Simulation summary

[vdW-DF-C09] vanadium rhenium sulfide (V2ReS6) (Cm, monoclinic): volume per atom = 16.2 Å3/atom
[DFT-r2SCAN] intermetallic MnRuRhGa (R3m, rhombohedral), at 3 GPa: volume per atom = 13.3 Å3/atom
[DFT-r2SCAN] platinum telluride (Pt3Te2) (R32, rhombohedral): volume per atom = 21.3 Å3/atom
[CHGNet 0.3.0 (machine-learned potential)] lanthanum vanadium oxide (La3V2O7) (I4/mmm, tetragonal) (remark: not the ground state): volume per atom = 13.5 Å3/atom
[DFT-PBEsol] intermetallic SrMgPt4Sn2 (R-3m, rhombohedral): volume per atom = 19.8 Å3/atom
[rigid-ion Morse (force field)] magnesium zinc oxide (MgZnO2) (Pmn2_1, orthorhombic): volume per atom = 11.8 Å3/atom
[DFT-PBEsol] intermetallic TiTaRe3 (Fmm2, orthorhombic), biaxial ε∥ = -3.6%, (001) plane: volume per atom = 14.6 Å3/atom
[PET-OMat-S (machine-learned potential)] Cu4Ge2TeSSe4 (Cm, monoclinic), biaxial ε∥ = -3%, (010) plane: volume per atom = 21.7 Å3/atom